At the DFT (PBEsol) level, Ag2CdSiSe2Te2 in Fmm2 (+2% biaxial strain in the (001) plane, other dimensions held) shows a density of states within about 0.2 eV of the Fermi energy of 0.055 states/eV per atom, an energy relative to the unstrained structure of 7.030 meV/atom and a ⟨σ∥⟩ (tension positive) of 2.013 GPa. According to mTASK, Ta1 Ti5 in P6̄2m, #189 (+1.2% [0001] uniaxial strain) has a density of states within about 0.2 eV of the Fermi energy of 1.191 states/eV per atom. At the DFT (PBEsol) level, Cu5 Lu1 in P6/mmm, #191 shows a density of states within about 0.2 eV of the Fermi energy of 0.508 states/eV per atom. At the revTPSS level, TiMo3 in Fm-3m (at 5 GPa) shows a density of states within about 0.2 eV of the Fermi energy of 0.767 states/eV per atom and an average Fermi velocity of 5.887 10⁵ m/s.